Simulation summary

- thallium iron fluoride TlFeF4 in C2/c: r2SCAN+U ρ 6.17 g/cm3, energy above the lowest-energy combination of other phases -24 meV per atom
- Co-Zn-Al compound CoZnAl in Fdd2: r2SCAN meta-GGA ρ 6.75 g/cm3, cohesive energy (E_coh) 3.44 eV per atom, density of states at the Fermi energy 0.098 per eV per atom
- cesium thallium gadolinium oxide Cs2TlGdO4 in R-3m: r2SCAN meta-GGA ρ 7.66 g/cm3, energy above the lowest-energy combination of other phases 33 meV per atom, cohesive energy (E_coh) 4.28 eV per atom
- SbF3 in R3m: r2SCAN+D3 ρ 4.56 g/cm3, energy above the lowest-energy combination of other phases 7 meV per atom [experiment: SbF3 (Ama2): density = 4.42 g/cm³ (single crystal, X-ray density, X-ray diffraction)]
- NaCsAs2O6 in P1: r2SCAN meta-GGA ρ 3.55 g/cm3, cohesive energy (E_coh) 4.08 eV per atom
- cesium ruthenium oxide CsRuO3 in P-6m2: r2SCAN meta-GGA ρ 5.20 g/cm3, energy above the lowest-energy combination of other phases 4 meV per atom, cohesive energy (E_coh) 4.50 eV per atom
- strontium zirconium selenide SrZrSe3 in Pnma: r2SCAN+rVV10 ρ 5.36 g/cm3, energy above the lowest-energy combination of other phases 0 meV per atom, cohesive energy (E_coh) 5.10 eV per atom
- Sm-Cu-Cd compound Sm2Cu2Cd in P4/mbm: r2SCAN meta-GGA ρ 8.17 g/cm3, energy above the lowest-energy combination of other phases 11 meV per atom, density of states at the Fermi energy 0.90 per eV per atom